{"formula": "Si3Ge2Sn", "sg": "P3m1, #156", "xc": "DFT-PBE", "energy of formation [eV/atom]": 0.10}
{"formula": "Pb2CGe", "sg": "R3m, #160", "xc": "DFT (LDA)", "energy of formation [eV/atom]": 1.06}
{"formula": "Fe3GaB", "sg": "Pm-3m, #221", "case": "spin-polarized, FM", "xc": "DFT-PBEsol", "energy of formation [eV/atom]": -0.07}
{"formula": "Pb4CdSeTe4", "sg": "R3m", "xc": "PET-OMat-S (machine-learned potential)", "energy of formation [eV/atom]": -0.41}